First-principles data

DFT (r2SCAN) predicts that IrSi4As2 [Cm] has a formation energy per atom of -0.2 eV atom⁻¹.
DFT (r2SCAN) predicts that RuSi2 [Cmce] has a lattice contribution to the thermal conductivity along a at 300 K (Boltzmann transport, r2SCAN functional) of 21.37 W/(m·K), a κ_lat,b (300 K, BTE, r2SCAN) of 19.61 W/(m·K), a lattice thermal conductivity along the c axis at 300 K (BTE, r2SCAN) of 18.79 W/(m·K), a thermal-conductivity-weighted median phonon mean free path at 300 K from r2SCAN BTE calculations of 65.1 nm, a κ_L (avg., isotopically pure, 300 K, r2SCAN-BTE) of 21.02 W/(m·K) and a 4ph scattering rate Γ_4ph normalised by the total rate for heat-carrying modes at 300 K (BTE with r2SCAN force constants) of 1.7 %.
r²SCAN+rVV10 predicts that CsSbTe4 [C2/c] has a magnetic moment of 0.0 Bohr magnetons per atom.
DFT (r2SCAN) gives V5MoN6 [P-62m] a 300 K resistivity of 8-nm-wide square nanowires calculated with the r²SCAN functional of 19.8 micro-ohm cm.
hybrid DFT (HSE06) predicts that RaIn4Se7 [P31] has a theoretical electronic band gap of 2.0 eV.
DFT (r2SCAN) gives SrIr2CdBi2 [P-4m2] a mass per unit volume of 11.13 g/cm^3, a decomposition energy (negative if stable) of 339 meV/atom, a cohesive energy per atom of 3.67 eV atom⁻¹ and a total DOS at the Fermi energy of 0.80 per eV per atom.
DFT (r2SCAN) gives zircon-type ScAsO4 a mass per unit volume of 4.41 g/cm^3, a decomposition energy (negative if stable) of -117 meV/atom and a cohesive energy per atom of 5.51 eV atom⁻¹.
DFT (r2SCAN) gives Fe4CoCu [P3m1] a cell volume per atom of 12 Å^3/atom.
hybrid DFT (HSE06) gives SrNb2N4 [P2_1/c] a formation energy per atom of -1.1 eV atom⁻¹.
DFT (r2SCAN) predicts that cubic Laves phase YNi2 has a formation energy per atom of -0.4 eV atom⁻¹.
r²SCAN+rVV10 predicts that Hg8S [P-62m] has a magnetic moment of 0.0 Bohr magnetons per atom.
r²SCAN+rVV10 gives Rb7NbBi2Sb2 [Imma] a lattice contribution to the thermal conductivity along a at 300 K (Boltzmann transport, r2SCAN functional) of 0.32 W/(m·K), a κ_lat,b (300 K, BTE, r2SCAN) of 0.53 W/(m·K), a lattice thermal conductivity along the c axis at 300 K (BTE, r2SCAN) of 0.38 W/(m·K), a thermal-conductivity-weighted median phonon mean free path at 300 K from r2SCAN BTE calculations of 22.5 nm, a κ_L (avg., isotopically pure, 300 K, r2SCAN-BTE) of 0.41 W/(m·K) and a 4ph scattering rate Γ_4ph normalised by the total rate for heat-carrying modes at 300 K (BTE with r2SCAN force constants) of 8.4 %.